Simulation summary

compound	space group	system	functional	result
AgZr3	Pm-3m	ε_biax = -1.5% in the (001) plane	EAM (force field)	energy relative to the unstrained cell 2.478 meV/atom; mean in-plane stress, positive in tension -1.285 GPa
Sn3GeS8	-	2D sheet, uniaxially strained by +2% along a shortest lattice vector	PET-OMat-S (machine-learned potential)	energy relative to the unstrained cell 2.882 meV/atom; uniaxial stress, positive in tension 1.181 N/m
ScY2NaS4	C2/m	-3% uniaxial deformation along [010]	PET-MAD-S 1.6 (machine-learned potential)	energy relative to the unstrained cell 5.429 meV/atom; uniaxial stress, positive in tension -2.926 GPa
InSc4YN6	Cm	ε_biax = +1% in the (100) plane	PET-OMAD-S (machine-learned potential)	energy relative to the unstrained cell 2.619 meV/atom; mean in-plane stress, positive in tension 3.479 GPa